DFT results

crystal & space group & method & remark & share of the crystal's semilocal gap that the face keeps [%] \\
\hline
Mg2SiO4 & R-3, no. 148 & derived from a search for surface states (r2SCAN) & - & 87 \\
Mg2CdZn2S5 & C2, no. 5 & derived from a search for surface states (r2SCAN) & may differ on a face or cut of like energy & 98 \\
Ga3AsSe3 & Pmm2, no. 25 & derived from a search for surface states (r2SCAN+rVV10) & - & 100 \\
Mg2Be6Te3Se5 & P1 & derived from a search for surface states (r2SCAN+rVV10) & may differ on a face or cut of like energy & 96 \\